According to r²SCAN, cleavage fracture on (10-11) planes in Re (P63/mmc, #194) (fracture between adjacent planes of atoms initially 1.75 Å apart) (remark: in r2SCAN the structure is unstable, or nearly so, even before it's strained) has a rigid separation energy (at a rigid opening of 0.15 Å) of 0.215 J/m², a rigid separation energy (at a rigid opening of 0.3 Å) of 0.744 J/m², a rigid separation energy (at a rigid opening of 0.45 Å) of 1.427 J/m², a rigid separation energy (at a rigid opening of 0.54 Å) of 1.862 J/m², a rigid separation energy (at a rigid opening of 0.6 Å) of 2.153 J/m² and a rigid separation energy (at a rigid opening of 0.8 Å) of 3.091 J/m².
According to r²SCAN+rVV10, the band of the C-C stretch of CH3 bonded to C (2 modes per cell) at the reacting site before the step ZnEt* → Zn* + Et* (earlier: ZnEt2 dissociates at its bond to Et) on adsorbate-free Ir(111) (supercell cross-section 1.0 nm²) (remark: not checked against measurements; noisy force constants) has an infrared intensity (per cell, field normal to the surface) of 6.0 km/mol.
According to r²SCAN, interstitial C near the interface of nitrided SiO2 on the polar faces of 4H-SiC (0.6 Å into the amorphous SiO2 from interface 2, the C face, (000-1), of 4H-SiC against nitrided SiO2, bonded to 1 C + 3 Si at charge +2, bonded to 1 C + 2 Si at charge -4) (remark: one site in one model; includes a wider rearrangement of the stack; the defect moves or rebonds away from this site; its depth differs with its charge; the same calculation in HSE06 missed its lab check) has an effective correlation energy U (charge 0) of 2.71 eV.
According to HSE, a Ga vacancy near the interface of HfO2 on GaAs(110) (5.0 Å into the GaAs from interface 2, the lower (110) face of GaAs against HfO2, at a site bonded to 4 As, Fermi level at the VBM of GaAs, against α-Ga) (remark: one site in one model; the defect moves or rebonds away from this site; a hybrid's energy for a metal is a doubtful reference; not checked against measurements) has a formation energy (charge +3) of 3.31 eV, a formation energy (charge +2) of 3.52 eV, a formation energy (charge +1) of 3.11 eV and a formation energy (charge 0) of 3.93 eV.
At the PBE0-D3(BJ)/SMD//B3LYP-D4 level, the aqueous cleavage of the Si-O bond of Si(OH)3-OSi(OH)3 (a cluster model of SiO2) by HF (6 further explicit waters, etchant at 1 mol/L, associative path) (remark: this method missed its lab check) shows a Gibbs energy of the product complex relative to the separated reactants (25 °C) of -6.3 kJ/mol.
At the HSE level, a substitutional Re impurity at the Al site in CuAu-ordered Ga0.5Al0.5As (P-4m2, #115) (atomically ordered alloy, each species in equilibrium with its pure elemental phase) (remark: a hybrid suits this metal reservoir poorly; not checked against measurements) shows a formation energy with Fermi level in mid gap of 3.65 eV, a most stable charge with Fermi level in mid gap of 0.00 e, a formation energy with Fermi level at valence band top (charge +2) of 3.08 eV, a formation energy with Fermi level at valence band top (charge +1) of 3.10 eV, a formation energy with Fermi level at valence band top (charge 0) of 3.65 eV and a formation energy with Fermi level at valence band top (charge -1) of 5.41 eV.
According to r²SCAN+rVV10, a C atom (bonded to 3 C and O) of intact adsorbed tBuOH on bare CoSi2(111), ending in a Si-Co-Si trilayer (coverage 0.91 per nm²) has a shortest bond length C-C of 1.51 Å, a longest bond length C-C of 1.52 Å, a bond length C-O of 1.52 Å and a height above the adsorbate-free surface's top heavy atom of 3.1 Å.
According to DD-RSH-CAM, a substitutional Zr impurity at the C site in Si2CN4 (Aea2, #41) (remark: less sure for a partly filled d or f shell) has a transition level above valence band (+1/0) of 2.61 eV and a transition level below conduction band (+1/0) of 4.85 eV.
At the GGA-PBEsol level, the band of the rock of CH3 bonded to Si (mixed with the antisymmetric Si-C stretch of CH3 bonded to Si; the 3rd highest in wavenumber of 3 such; 2 modes per cell) at the reacting site before the step O-SiMe3* + AlMe3 → O-AlMe2* + SiMe4 (earlier: SiMe3(NMe2) binds at O-H and loses NMe2 as HNMe2) on hydroxylated α-Al2O3(0001) with a bridging OH density of 15.3 nm⁻² (supercell cross-section 1.4 nm²) (remark: such values missed their lab check in r2SCAN+rVV10) shows a harmonic wavenumber (intensity-weighted mean) of 637 cm-1.
According to DD-PBE0 on HSE06 geometries, a substitutional Bi impurity at the Sn site in cassiterite (SnO2) (charge 0, spin 1/2, about D2h symmetry, nucleus: Sn with 6 O at 2.04 to 2.07 Å, 3.76 Å from the atom with the most spin, mean of 4 alike) has a net spin on the atom (in its Voronoi cell) of 0.003 electrons.
At the rev-vdW-DF2//r²SCAN+rVV10 level, the etch step (*O)SiF3 + HF(g) + H2O(g) → *OH + H2O(g) + SiF4(g) (HF breaking the last Si-O back bond, with H2O as the proton's relay; once the site has reacted with 2 HF) on SiO2 (amorphous, free surface OH: 1.4 nm⁻²) (initial d(Si-F) = 1.56, 1.57, 1.58 Å and d(Si-O) = 1.59 Å at the reacting Si, 1.59 Å bond broken, cell area 1.45 nm²) (remark: not checked against measurements; one patch of a glass that a learned potential made; one site of one small amorphous model; the surface is metastable, as it has a lower form) shows a co-adsorption energy of both molecules before reaction (negative if bound) of -1.88 eV.
According to PBEsol on r²SCAN geometries, an Hf atom dissolved interstitially in amorphous Cu50Zr50 (atom relaxed after insertion at the largest voids, unweighted mean over sites) (remark: the same calculation in r2SCAN missed its lab check; a learned potential made the glass; other atoms move most in some hops; single hops understate the barrier to diffusion) has a barrier of the easiest single hop of 0.97 eV.